Crystal	Space group	Functional	Remark	Result
NaAlTeS	Cc	r2SCAN+rVV10	-	calculated lowest direct bandgap 3.44 eV; calculated band gap with SOC 3.26 eV
orthorhombic Gd2TeO6	P212121, no. 19	HSE06	-	calculated lowest direct bandgap 5.15 eV; calculated band gap with SOC 5.10 eV
orthorhombic Sc3AsO7	C2221, no. 20	HSE06	-	calculated lowest direct bandgap 5.28 eV; calculated band gap with SOC 5.07 eV
Li4PdP2S8	P-1	HSE06	-	calculated lowest direct bandgap 2.99 eV; calculated band gap with SOC 2.73 eV
rhombohedral sodium samarium sulfide NaSmS2	R-3m, no. 166	HSE06	4f levels left out	calculated lowest direct bandgap 3.85 eV
FrGdSe4	P4/nbm	HSE06	-	calculated lowest direct bandgap 1.82 eV; calculated band gap with SOC 1.31 eV
RbKGeS3	C2/m	r2SCAN+rVV10	-	calculated lowest direct bandgap 2.62 eV
tetragonal CPO2NF2	I-4, no. 82	HSE06	-	calculated lowest direct bandgap 7.85 eV; calculated band gap with SOC 7.83 eV
triclinic LiFeAsO7C	P1, no. 1	HSE06	-	calculated lowest direct bandgap 1.47 eV
monoclinic IrPSeS3	C2/m, no. 12	HSE06	-	calculated lowest direct bandgap 2.47 eV; calculated band gap with SOC 2.34 eV; calculated min. direct gap (incl. SOC) 2.43 eV
triclinic SrMnP2O8	P-1, no. 2	HSE06	-	calculated lowest direct bandgap 2.15 eV
cubic strontium yttrium rhodium oxide Sr2YRhO6	Fm-3m, no. 225	HSE06	-	calculated lowest direct bandgap 1.19 eV
hexagonal ordered Cs2.5Li0.5As	P63/mmc, no. 194	HSE06	-	calculated lowest direct bandgap 1.15 eV; calculated band gap with SOC 0.68 eV
monoclinic potassium indium plutonium oxide K2InPu3O12	C2, no. 5	HSE06	-	calculated lowest direct bandgap 2.18 eV
orthorhombic rubidium bismuth selenide Rb8Bi2Se	Immm, no. 71	HSE06	-	calculated lowest direct bandgap 0.66 eV; calculated band gap with SOC 0.22 eV; calculated min. direct gap (incl. SOC) 0.33 eV
TlScGeCl6	P312	HSE06	-	calculated lowest direct bandgap 4.21 eV; calculated band gap with SOC 3.97 eV; calculated min. direct gap (incl. SOC) 4.17 eV
Tl6SnCl8	R-3	HSE06	-	calculated lowest direct bandgap 3.61 eV; calculated band gap with SOC 3.31 eV; calculated min. direct gap (incl. SOC) 3.40 eV
trigonal ScTlGeI6	P312, no. 149	HSE06	-	calculated lowest direct bandgap 3.01 eV; calculated band gap with SOC 2.65 eV; calculated min. direct gap (incl. SOC) 2.81 eV
monoclinic potassium cobalt chloride K2CoCl4	P21/c, no. 14	HSE06	-	calculated lowest direct bandgap 4.75 eV
monoclinic zinc vanadium fluoride ZnVF5	C2/c, no. 15	HSE06	-	calculated lowest direct bandgap 3.75 eV
ScNpO4(OH)2	P-1	HSE06	-	calculated lowest direct bandgap 2.99 eV; calculated band gap with SOC 2.74 eV; calculated min. direct gap (incl. SOC) 2.74 eV
monoclinic cesium molybdenum sulfide Cs3MoS3	C2/m, no. 12	HSE06	-	calculated lowest direct bandgap 1.89 eV; calculated band gap with SOC 1.76 eV
triclinic Al3Ca6Si8N18	P1, no. 1	HSE06	-	calculated lowest direct bandgap 1.58 eV
monoclinic calcium platinum tin oxide Ca2PtSnO6	P21/c, no. 14	HSE06	-	calculated lowest direct bandgap 2.76 eV; calculated band gap with SOC 2.70 eV; calculated min. direct gap (incl. SOC) 2.70 eV
monoclinic lithium dysprosium yttrium sulfide Li3DyY2S6	C2/m, no. 12	r2SCAN	4f levels left out	calculated lowest direct bandgap 2.84 eV
C6H11NO3	P21	HSE06	-	calculated lowest direct bandgap 7.02 eV; calculated band gap with SOC 6.94 eV
KNaPb2Br6	R3	HSE06	-	calculated lowest direct bandgap 3.54 eV; calculated band gap with SOC 2.43 eV; calculated min. direct gap (incl. SOC) 2.45 eV
triclinic bismuth copper vanadium oxide Bi4Cu3V2O14	P-1, no. 2	r2SCAN	-	calculated lowest direct bandgap 1.46 eV; calculated band gap with SOC 1.37 eV
orthorhombic P4S3	Pnma, no. 62	HSE06	-	calculated lowest direct bandgap 3.28 eV; calculated band gap with SOC 3.24 eV
triclinic C12H12N4O4Zn	P-1, no. 2	HSE06	-	calculated lowest direct bandgap 4.41 eV; calculated band gap with SOC 4.30 eV
Cd2SeS	P-4m2	GW (G₀W₀@r2SCAN)	-	calculated lowest direct bandgap 2.02 eV; quasiparticle residue at the top of the valence band 0.77; Z_CBM 0.80; calculated band gap with SOC 1.94 eV; calculated min. direct gap (incl. SOC) 1.94 eV
orthorhombic calcium chromium oxide CaCrO4	Cmcm, no. 63	r2SCAN	-	calculated lowest direct bandgap 3.04 eV